DFT results

1. 25.9° [111] asymmetric tilt grain boundary (-9 16 -7)/(-1 1 0) in fcc Ir: RPBE (remark: not checked against measurements) grain boundary energy per unit area 1.8 J m⁻²
2. the asymmetric 76° grain boundary (-1 -5 2)/(-1 1 0) in C49 ZrSi2: PBEsol (remark: not checked against measurements) grain boundary energy per unit area 1.29 J m⁻²
3. Σ43 (761)[-111] symmetric tilt grain boundary in bcc W: PBEsol (remark: the same calculation in r2SCAN missed its lab check) grain boundary energy per unit area 2.113 J m⁻²
4. Σ67 (972)[-111] symmetric tilt grain boundary in fcc Al: r²SCAN (remark: this method missed its lab check) grain boundary energy per unit area 0.627 J m⁻², area-normalized excess volume 0.42 Å
5. Σ11 (110) twist grain boundary in fcc Cu: RPBE (remark: the same calculation in r2SCAN missed its lab check) grain boundary energy per unit area 0.763 J m⁻²
6. Σ37 (750)[001] symmetric tilt grain boundary in bcc Ta: r²SCAN (remark: this method missed its lab check) grain boundary energy per unit area 1.115 J m⁻², area-normalized excess volume 0.15 Å
7. the (101)[010] symmetric tilt grain boundary in θ-CuAl2: r²SCAN (remark: not checked against measurements; a lower structure of the clean boundary exists) grain boundary energy per unit area 0.232 J m⁻², area-normalized excess volume 0.16 Å
8. asymmetric 22.6° grain boundary (13 -11 3)/(7 13 -9) (Σ13) in fcc Rh: RPBE (remark: not checked against measurements) grain boundary energy per unit area 1.19 J m⁻²